When interstitial C at a Σ17 61.9° (1 -5 5)/(-7 -1 1) asymmetric GB in bcc Mo (MLFF-screened site, rank 54 out of 64 counting from the most stable, areal solute concentration 0.71 atoms/nm²) is calculated with r2SCAN meta-GGA (remark: not checked against measurements), the impurity segregation energy from the most stable site in the molybdenum bulk (negative if the impurity is bound) is -0.07 eV.